DFT results

With phonons alone in PBEsol, at 300 K, we obtain for rhombohedral SrCaN [R3m] a mean free path of electrons at 300 K of 31.8 nm.